Computed values

Within rev-vdW-DF2, Pb2SnI6 (P3m1, No. 156) is found to have a hole mass (harmonic mean over directions) of 1.027 m_e.